Crystal & System & Method & Remark & Infrared intensity (per cell, field normal to the surface) [km/mol] \\
\hline
SiO$_2$(101) (α-cristobalite, 4.9 single silanols/nm²) & band of the Hf-O stretch of O bonded to Ge and Hf (mixed with the Ge-O stretch of O bonded to Ge and Hf; one mode per cell) at the reacting site after the step Ge-O-H* + HfCl4 → Ge-O-HfCl3* + HCl (earlier: GeCl4 binds at O-H and loses Cl as HCl, then H2O replaces the grafted group's Cl with OH, releasing HCl (three times)), cell area 1.6 nm² & r²SCAN+rVV10 & not checked against measurements; the product may have lower forms & 13 \\